Crystal, Space group, Case, Functional, Remark, Result, lab value
Mg-Ag compound MgAg2, Immm, -, EAM (force field), doubtful: it relaxed to a cell whose proportions differ from the given one's by over 8%, bulk modulus 74 GPa, -
GaTe, R3m, "sheet, 3 layers", PBE+D3(BJ), -, cleavage energy 0.3 J/m², -
RbKLa2Te4 (rubidium potassium lanthanum telluride), C2/m, "(0 1 0) slab, thickness t = 4.7 Å", vdW-DF-cx, -, electron affinity 2.4 eV, -
NbMoS4 (niobium molybdenum sulfide), Cm, "nanosheet, 1 monolayer", PBE+D3(BJ), -, density of states within about 0.2 eV of the Fermi level 0.487 states/eV per atom, -
Au-Ag-In compound AuAgIn, R3m, "(11-20) slab, thickness t = 4.7 Å", LDA, -, work function 4.7 eV, -
Heusler InMnNi2, -, "neutral indium on the nickel site (In_Ni), cell size N_atoms = 32", r²SCAN, -, density of states within about 0.4 eV of the Fermi level 0.552 states/eV per atom; spin polarisation near the Fermi level -35.49 %; net spin moment of the cell 37.12 μB; largest spin moment on one atom 3.909 μB, -
Hf2GeN4, Imma, -, vdW-DF-C09, -, hole mass (harmonic mean over directions) 0.558 m_e, -
Pt2GeSi, Pmn21, -, PET-OMat-S (machine-learned potential), without LO-TO splitting, top optical phonon 384 cm⁻¹, -
HfTe2 (hafnium telluride), P-3m1, -, PBE+D3(BJ), -, volume 29 Å³ per atom, -
Sn3S2TeSe3, -, nanosheet, GGA-PBEsol, -, hole mass (harmonic mean over directions) 0.307 m_e, -
SiC, R3m, "aluminum replacing silicon (Al_Si), -1% biaxial strain in the (111) plane, 1/16 doping", PBE+D3(BJ), doubtful: it includes the strain energy of another functional's geometry, substitution energy 1.8 eV, -
Ta2O5 (tantalum oxide), Cmmm, "(1 1 0) slab, thickness t = 7.3 Å", LDA, -, electron affinity 4.2 eV, Ta2O5 (phase not stated): electron affinity = 3.3 eV